Within PBE, layered perovskite distrontium ruthenate in I4/mmm, tetragonal (-0.8% biaxial strain in the (001) plane) is found to have a (001) out-of-plane strain of 0.529 %.
Within PBE, Au3Li in I4/mmm, tetragonal (+1.5% biaxial strain in the (001) plane) is found to have a (001) out-of-plane strain of -1.897 %.
Within PBE, MgZnF4 in P-421m (+3% biaxial strain in the (001) plane) is found to have a (001) out-of-plane strain of -2.086 %.
Within r²SCAN, KNbO6SrZr in P4/nmm, tetragonal (+2.25% biaxial strain in the (001) plane) is found to have a (001) out-of-plane strain of -0.922 %.
AgIO4 in I-42m, tetragonal (-1% biaxial strain in the (001) plane) was studied in PBE+D3(BJ), where its (001) out-of-plane strain equals 1.307 %.
Within r²SCAN, O9Pb3SnTi2 in P4mm, tetragonal (-1.6% biaxial strain in the (001) plane) is found to have a (001) out-of-plane strain of 5.733 %.
Within PBEsol, CeCo2LaSi2 in P4mm, tetragonal (-0.5% biaxial strain in the (001) plane) is found to have a (001) out-of-plane strain of 0.620 %.
Cl4CsIn in P42/nmc, tetragonal (-2.25% biaxial strain in the (001) plane) was studied in PBEsol, where its (001) out-of-plane strain equals 0.951 %.
Within PBE, Co3Fe2Pt3 in P-4m2, tetragonal (-1.6% biaxial strain in the (001) plane) is found to have a (001) out-of-plane strain of 1.806 %.
Ga2PSb in P-4m2 (+2.4% biaxial strain in the (001) plane) was studied in PBE, where its (001) out-of-plane strain equals -1.989 %.
Within r²SCAN, CCa2LaP in P4mm, tetragonal (+0.75% biaxial strain in the (001) plane) is found to have a (001) out-of-plane strain of -0.825 %.
niobium phosphide (NbP) in I41md, tetragonal (+2% biaxial strain in the (001) plane) was studied in PBE, where its (001) out-of-plane strain equals -1.934 %.